We ran r2SCAN+U on Cr2O(SO4)2 (space group C2/c, no. 15) and found that its bulk modulus is 77 GPa.

We ran PBEsol+DMFT at 600 K with a fixed double counting, paramagnetic on HfMoMn4 (space group F-43m, no. 216) (double counting: fixed, bands: pbesol, kelvin: 600) and found that its paramagnet's gap by DMFT is 0.0 eV, its mass enhancement by DMFT is 2.79, its electronic heat capacity coefficient γ by DMFT, per formula unit is 79.3 mJ/(mol K²), its paramagnet's largest lasting local moment along one axis by DMFT is 1.55 μB and its largest instantaneous local moment along one axis by DMFT is 2.55 μB.